When a Ga atom (bonded to 4 O; 3.81 Å from the defect) at an O vacancy (charge 0; the missing O was bonded to 1 In and 1 Ga; nearest metals In at 1.6 Å, Ga at 1.6 Å, In at 3.2 Å, Zn at 3.6 Å and Ga at 3.8 Å) in reduced-density amorphous InGaZnO₄ (ρ = 4.75 g cm⁻³) is calculated with r2SCAN (remark: not checked against measurements; a learned potential made the glass; with the core hole its sign may differ), the initial-state Ga 1s core-level shift (CLS) from the mean Ga binding energy in the defect-free film is 0.70 eV and the initial-state gallium 1s core-electron binding energy minus that of the same atom without the defect is 0.04 eV.